compound  symmetry  case  method  remark  result
Ge₅Ir₃Y₂  Ibam  r2SCAN-optimized geometry with lattice parameters c < a < b  r2SCAN + Boltzmann transport with a constant relaxation time  this method missed its lab check on Hall coefficients for a constant mean free path  weak-field ordinary Hall coefficient at 295 K with the magnetic field along the a axis 5.24 ×10⁻¹⁰ m³/C; low-field Hall coefficient R0 for H ∥ b at T = 295 K -0.161 ×10⁻¹⁰ m³/C; initial slope dρ_H/dB of the ordinary Hall resistivity at 295 K for B ∥ c (negative if electron-like) 14.6 ×10⁻¹⁰ m³/C; direction-averaged initial slope dρ_H/dB of the ordinary Hall resistivity at 295 K (negative if electron-like) 6.55 ×10⁻¹⁰ m³/C
Li₂N₅Ta₃  C2/m  r²SCAN geometry, b < c < a setting  r2SCAN + Boltzmann transport with a constant mean free path  this method missed its lab check; so anisotropic that a polycrystal's value can lie far from the mean  direction-averaged initial slope dρ_H/dB of the ordinary Hall resistivity at 295 K (negative if electron-like) -4.49 ×10⁻¹⁰ m³/C
B2 TiRu  Pm-3m  r2SCAN structure  r2SCAN + Boltzmann transport with a constant relaxation time  this method missed its lab check on Hall coefficients for a constant mean free path  normal Hall coefficient at 295 K (low field, negative for n-type conduction) 4.76 ×10⁻¹⁰ m³/C
PdScSi  Pnma  DFT-r2SCAN optimised structure, b0 < a0 < c0  HSE06 + Boltzmann transport with a constant mean free path  the same calculation in r2SCAN missed its lab check; so anisotropic that a polycrystal's value can lie far from the mean  weak-field ordinary Hall coefficient at 295 K with the magnetic field along the a axis 2.73 ×10⁻¹⁰ m³/C; low-field Hall coefficient R0 for H ∥ b at T = 295 K 4.57 ×10⁻¹⁰ m³/C; initial slope dρ_H/dB of the ordinary Hall resistivity at 295 K for B ∥ c (negative if electron-like) 3.09 ×10⁻¹⁰ m³/C; direction-averaged initial slope dρ_H/dB of the ordinary Hall resistivity at 295 K (negative if electron-like) 3.46 ×10⁻¹⁰ m³/C
LaPdSn  Pnma  DFT-r2SCAN optimised structure, b0 < a0 < c0  HSE06 + Boltzmann transport with a constant mean free path  the same calculation in r2SCAN missed its lab check  weak-field ordinary Hall coefficient at 295 K with the magnetic field along the a axis 6.13 ×10⁻¹⁰ m³/C; low-field Hall coefficient R0 for H ∥ b at T = 295 K -2.75 ×10⁻¹⁰ m³/C; initial slope dρ_H/dB of the ordinary Hall resistivity at 295 K for B ∥ c (negative if electron-like) 4.58 ×10⁻¹⁰ m³/C; direction-averaged initial slope dρ_H/dB of the ordinary Hall resistivity at 295 K (negative if electron-like) 2.65 ×10⁻¹⁰ m³/C
monoclinic Nb6C5  C2/m  r2SCAN structure, axes c < a < b  HSE06 + Boltzmann transport with a constant relaxation time  the same calculation in r2SCAN missed its lab check on Hall coefficients for a constant mean free path  direction-averaged initial slope dρ_H/dB of the ordinary Hall resistivity at 295 K (negative if electron-like) -1.81 ×10⁻¹⁰ m³/C
Heusler GeNi₂Zn  -  r2SCAN lattice parameters and atomic positions  PBEsol + Boltzmann transport with a constant relaxation time  the same calculation in r2SCAN missed its lab check on Hall coefficients for a constant mean free path  normal Hall coefficient at 295 K (low field, negative for n-type conduction) 0.455 ×10⁻¹⁰ m³/C
half-Heusler AuMgSn  -  r2SCAN lattice parameters and atomic positions  LAK + Boltzmann transport with a constant relaxation time  the same calculation in r2SCAN missed its lab check on Hall coefficients for a constant mean free path  normal Hall coefficient at 295 K (low field, negative for n-type conduction) 2.66 ×10⁻¹⁰ m³/C
A15 IrMo₃  -  r2SCAN lattice parameters and atomic positions  r2SCAN + Boltzmann transport with a constant relaxation time  this method missed its lab check on Hall coefficients for a constant mean free path; the lattice has imaginary phonons at 295 K in one or more functionals; the mean Hall coefficient's sign depends on the scattering that is assumed  normal Hall coefficient at 295 K (low field, negative for n-type conduction) -0.433 ×10⁻¹⁰ m³/C
beta′-AgZn  -  r2SCAN lattice parameters and atomic positions  PBEsol + Boltzmann transport with a constant relaxation time  the same calculation in r2SCAN missed its lab check on Hall coefficients for a constant mean free path; the mean Hall coefficient's sign depends on the scattering that is assumed  normal Hall coefficient at 295 K (low field, negative for n-type conduction) 0.034 ×10⁻¹⁰ m³/C
LuPt2Si2  I4/mmm  r2SCAN structure  HSE06 + Boltzmann transport with a constant relaxation time  the same calculation in r2SCAN missed its lab check on Hall coefficients for a constant mean free path; a component's sign depends on the scattering that is assumed  weak-field ordinary Hall coefficient at 295 K with the magnetic field along the a axis 1.61 ×10⁻¹⁰ m³/C; initial slope dρ_H/dB of the ordinary Hall resistivity at 295 K for B ∥ c (negative if electron-like) -1.14 ×10⁻¹⁰ m³/C; direction-averaged initial slope dρ_H/dB of the ordinary Hall resistivity at 295 K (negative if electron-like) 0.694 ×10⁻¹⁰ m³/C
NaAg2  Fd-3m  r2SCAN structure  PBEsol + Boltzmann transport with a constant relaxation time  the same calculation in r2SCAN missed its lab check on Hall coefficients for a constant mean free path  normal Hall coefficient at 295 K (low field, negative for n-type conduction) -1.23 ×10⁻¹⁰ m³/C
L10 RhV  -  r2SCAN lattice parameters and atomic positions  PBEsol + Boltzmann transport with a constant relaxation time  the same calculation in r2SCAN missed its lab check on Hall coefficients for a constant mean free path; the lattice has imaginary phonons at 295 K in one or more functionals  weak-field ordinary Hall coefficient at 295 K with the magnetic field along the a axis 1.48 ×10⁻¹⁰ m³/C; initial slope dρ_H/dB of the ordinary Hall resistivity at 295 K for B ∥ c (negative if electron-like) 1.19 ×10⁻¹⁰ m³/C; direction-averaged initial slope dρ_H/dB of the ordinary Hall resistivity at 295 K (negative if electron-like) 1.38 ×10⁻¹⁰ m³/C
rock-salt YSe  Fm-3m  -  r2SCAN + Boltzmann transport with electron-phonon scattering  this method missed its lab check on Hall coefficients for a constant mean free path; the lattice has imaginary phonons at 295 K in one or more functionals; the phonons aren't converged  normal Hall coefficient at 295 K (low field, negative for n-type conduction) -2.65 ×10⁻¹⁰ m³/C; phonon-limited Hall mobility μH at 295 K 6.9 cm² V⁻¹ s⁻¹
Ca₂CdPd₂  Immm  crystal structure from r²SCAN, cell edges a, b, c in order of increasing length  r2SCAN + Boltzmann transport with a constant relaxation time  this method missed its lab check on Hall coefficients for a constant mean free path  weak-field ordinary Hall coefficient at 295 K with the magnetic field along the a axis -1.25 ×10⁻¹⁰ m³/C; low-field Hall coefficient R0 for H ∥ b at T = 295 K -1.00 ×10⁻¹⁰ m³/C; initial slope dρ_H/dB of the ordinary Hall resistivity at 295 K for B ∥ c (negative if electron-like) -1.70 ×10⁻¹⁰ m³/C; direction-averaged initial slope dρ_H/dB of the ordinary Hall resistivity at 295 K (negative if electron-like) -1.32 ×10⁻¹⁰ m³/C
Au₇Ge₂K₄  R3̄m  r2SCAN lattice parameters and atomic positions  LAK + Boltzmann transport with a constant relaxation time  the same calculation in r2SCAN missed its lab check on Hall coefficients for a constant mean free path  weak-field ordinary Hall coefficient at 295 K with the magnetic field along the a axis -3.57 ×10⁻¹⁰ m³/C; initial slope dρ_H/dB of the ordinary Hall resistivity at 295 K for B ∥ c (negative if electron-like) -23.7 ×10⁻¹⁰ m³/C; direction-averaged initial slope dρ_H/dB of the ordinary Hall resistivity at 295 K (negative if electron-like) -10.3 ×10⁻¹⁰ m³/C